DFT results

With r2SCAN+rVV10, we obtain for a slab model of the tetragonal Hf0.5Zr0.5O2 (101) surface (P42/nmc, free-standing, 5 cation layers) (indexed on a 3.6 × 3.6 × 5.2 Å cell, Hf and Zr in alternate planes, with 4 HF taken up on each face per 45 Å² cell) (remark: not checked against measurements; it may have no barrier to the lower form; sensitive to the arrangement of H; only metastable; the k-mesh can miss a band edge) an ionisation potential referenced to the higher of the two faces' vacuum levels of 7.38 eV, an ionization energy (IE) on the side with the lower vacuum energy of 7.35 eV, an electron affinity (EA) at the higher-vacuum-level face of 2.37 eV, an electron affinity Eea of the termination with the lower vacuum energy of 2.34 eV and a computed electronic band gap (counting any surface states) of 5.0 eV.